- amorphous HfO<sub>2</sub> surface with OH at an areal density of 6.7 nm⁻², N atom (bonded to N and C, and to Hf of the surface) of intact adsorbed benzotriazole, coverage 0.84 per nm²: PBEsol ΔSCF on r2SCAN+rVV10 geometries (remark: its lab check passed, but had no case like this; one small patch, and a learned potential made the glass) N 1s core ionization energy (relative to the vacuum level of the surface with no adsorbate, calibrated using one experimental peak) 404.68 eV
- atomic C on the mixed Al/Ir-terminated IrAl(110) surface: rev-vdW-DF2 net Bader charge of the adsorbate -1.51 e, adsorption-induced work function shift Δφ for a surface area of 1.02 nm² per adsorbate -0.12 eV, wavenumber of the stiffest harmonic adsorbate mode 716 cm-1
- diamond-cubic Ge (Fd-3m, cubic), V<sub>Ge</sub>-F<sub>i</sub> pair, at the measured lattice, charge -2, spin 1/2, about C1 symmetry, nucleus: Ge with 4 Ge at 2.46 to 2.52 Å, 2.52 Å from the atom with the most spin: r2SCAN on HSE06 geometries (remark: probably depends on the cell's size; sensitive to the k-mesh) atomic spin population (Voronoi partitioning) 0.055 electrons
- the gas-phase reaction ZnMeEt → ZnHMe + C2H4: CCSD(T)//PBE0-D3(BJ) (remark: not checked against measurements) one-step enthalpic barrier at 298 K 192.0 kJ/mol
- α-cristobalite SiO<sub>2</sub>(101) with a single-silanol density of 4.9 × 10^14 cm⁻², etch step (*O)3Si(OH) + H2O(g) → (*O)2Si(OH)2 + *OH (H2O breaking the Si-O back bond), 1.63 nm² cell: HSE06-D3(BJ)//r2SCAN+rVV10 (remark: r2SCAN+rVV10 missed its lab check on barriers) activation energy E<sub>a</sub>, referenced to the adsorbed state 1.76 eV, transition state energy with respect to the separated reactants 1.05 eV, reverse activation barrier, E<sub>a</sub>,rev 0.67 eV
- oxygen vacancy (V_O) in amorphous indium zinc oxide with In:Zn = 1:3, mean over samples: r2SCAN + transition-state theory (remark: a learned potential made the glass; not checked against measurements) activation energy of the defect diffusion coefficient, charge +2, 100–400 °C 1.21 eV
- wurtzite Al<sub>0.75</sub>Sc<sub>0.25</sub>N with 16.7% La on the cation sublattice, (0001) film at -3% biaxial strain, one quasi-random Al28Sc12La8N48 cell, single domain: r2SCAN+rVV10 (remark: not checked against measurements) piezoelectric stress constant e33 1.16 C/m², piezoelectric stress constant e31 -0.83 C/m², piezoelectric stress constant e15 -0.87 C/m², thin-film piezoelectric stress constant e31,f (clamped) -1.33 C/m²
- a single Zn adatom on bare θ-TaN(0001), ending in Ta: r2SCAN+rVV10 (remark: this method missed its lab check on barriers; the slab's magnetism may be an artefact) hopping diffusion barrier E<sub>hop</sub> along the lowest-barrier direction 0.259 eV
- fluorine at the (11-22)[1-100] symmetric tilt grain boundary in hcp ruthenium, one solute atom per 0.95 nm²: DFT (PBEsol) (remark: the same calculation in r2SCAN missed its lab check) E<sub>seg</sub> at the most favorable segregation site, relative to a substitutional site in bulk Ru (negative if bound) -0.99 eV
- ZnO in the NaCl (B1) structure containing 33.3% calcium on the metal sites, stress-free, one quasi-random Zn32Ca16O48 cell: DFT (r2SCAN) (remark: the same calculation in r2SCAN+rVV10 missed its lab check) energy referenced to the wurtzite polymorph 54.0 meV per formula unit
- bare Mo(110), reaction Ru(EtCp)2 → C14H17Ru* + H* (by C-H scission; Ru(EtCp)2 = bis(ethylcyclopentadienyl)ruthenium) at a full inhibitor layer of pyridine (bound by pyridine → C5H4N* + ½ H2; 4.6 per nm²), 1.54 nm² cell, gas at 10 Pa: transition-state theory on optB88-vdW//r2SCAN+rVV10 (remark: not checked against measurements; assumes that the H is carried off; the inhibitors move aside, over an unknown barrier; with estimated vibrations) lg(r<sub>net</sub> / s⁻¹) per site, competing pathways excluded, T = 150 °C -12.1, lg(r<sub>net</sub> / s⁻¹) per site, competing pathways excluded, T = 250 °C -10.1, lg(r<sub>net</sub> / s⁻¹) per site, competing pathways excluded, T = 350 °C -8.6
- amorphous In-Ga-Zn oxide (In:Ga:Zn = 1:4:1), O atom (bonded to 3 Ga; 2.66 Å from the defect) at interstitial H (charge -1; as a hydroxyl; nearest metals Ga at 2.4 Å, Ga at 2.4 Å, Ga at 2.4 Å, Ga at 2.5 Å and Ga at 2.8 Å): LAK on r2SCAN geometries (remark: such values missed their lab check; a learned potential made the glass; it may ionize in a larger cell; metals trap two of the electrons, and in HSE06 such forms are almost never as stable as charge +1) oxygen-17 quadrupolar coupling C_Q 5.59 MHz